Simulation summary

When an O atom (bonded to 1 In and 3 Zn at 1.90 to 2.28 Å) in non-crystalline In-Zn oxide of metal composition In:Zn = 5:1 (defect-free, quenched sample 3) is calculated with r²SCAN (remark: such values missed their lab check; a learned potential made the glass), the quadrupole coupling C_Q of ¹⁷O is 2.03 MHz and the field-gradient asymmetry η is 0.79.
We ran transition-state theory on ωB97M-V//r2SCAN+rVV10 on the reaction O-Mn(EtCp)* + NH3 → O-Mn(NH2)* + EtCpH (co-reactant's ligand exchange; following O-H* + Mn(EtCp)2 → O-Mn(EtCp)* + EtCpH; the grafted Mn is bonded to one O and one OH of the surface) on hydroxylated (101) surface of α-cristobalite SiO₂, 4.9 OH nm⁻², all single silanols (1.63 nm² cell) (remark: r2SCAN+rVV10 missed its lab check on barriers; a lower path may exist) and found that its log10 of the rate of crossing the barrier in s⁻¹ (from the gas at 1 Torr, per free site, 200 °C) is -4.6, its log10 of the rate of crossing the barrier in s⁻¹ (from the gas at 1 Torr, per free site, 300 °C) is -3.4, its log10 of the rate of crossing the barrier in s⁻¹ (from the gas at 1 Torr, per free site, 400 °C) is -2.6, its log10 of the rate constant of crossing the barrier in s⁻¹ (from the adsorbed state, 100 °C) is -8.2, its log10 of the rate constant of crossing the barrier in s⁻¹ (from the adsorbed state, 200 °C) is -3.9 and its log10 of the rate constant of crossing the barrier in s⁻¹ (from the adsorbed state, 300 °C) is -1.1.
When Al(CH₃)₂ at Al-terminated TiAl(110) (γ phase) precovered by 8.8 Cl per nm² (1.37 nm² cell) is calculated with RPBE//rev-vdW-DF2 (remark: the same calculation in rev-vdW-DF2 missed its lab check on clean surfaces; the surface itself rearranges; the layer rearranges into a lower form than its reference; an adsorbed state may be short-lived; the search may have missed a lower arrangement of the layer; may include a further rebuilding of the surface; the layer is metastable; it binds differently on the clean surface), the change in adsorption energy from the clean surface (positive if weaker) is 0.19 eV.
We ran HSE06 on a pair made of a F atom occupying an O lattice site and an O-site vacancy in zircon-type hafnium(IV) silicate (charge -2, spin 1/2, about Cs symmetry, nucleus: Hf with 6 O at 2.09 to 2.33 Å and 1 F at 2.23 Å, 3.4 Å from the atom with the most spin) and found that its net spin on the atom (in its Voronoi cell) is 0.024 electrons and its net d spin on the atom (in its PAW sphere) is 0.017 electrons.
When a C atom occupying a N lattice site in c-boron nitride (net spin 0 μB at charge +1 and 1 μB at charge 0) is calculated with r²SCAN (remark: one charge would lose its carrier to a band; such energies were too low in their lab check), the vertical emission energy if radiative (electron capture at charge +1) is 4.72 eV and the vertical photoionization energy (hole release from charge +1) is 0.27 eV.
We ran HSE06 on r2SCAN geometries on the 6 Zn atoms in amorphous In-Ga-Zn-O (In:Ga:Zn = 10:1:1) (defect-free, quenched sample 6) (remark: such values missed their lab check; a learned potential made the glass) and found that its mean size of the quadrupole coupling C_Q of ⁶⁷Zn (over all) is 19.1 MHz and its mean size of the quadrupole coupling C_Q of ⁶⁷Zn (over the 4 bonded to 4 O) is 20.4 MHz.
When an added W atom (bonded to 6 O at 1.77 to 2.52 Å; 1.0 Å into the bixbyite In2O3 from the interface) at W on In's site with added H (charge +3; spin moment 1 μB; at the interface) in a stack of amorphous Al2O3 on bixbyite In2O3(001) is calculated with HSE06 ΔSCF (remark: atoms' shifts narrowly missed their lab check; one small model of the interface; the mean of any spin-split line; includes a wider rearrangement of the stack), the core-level W 4f7/2 binding energy (from the valence band maximum of bixbyite In2O3, calibrated to one measured line) is 32.67 eV.
We ran optB88-vdW//rev-vdW-DF2 on the reaction SiFN(CH3)2* → N(CH3)2* + SiF* on Si/Ti-terminated Ti5Si3(0001) (remark: the same calculation in rev-vdW-DF2 missed its lab check; the program warned about an electronic state) and found that its activation barrier from the adsorbed reactant is 1.33 eV.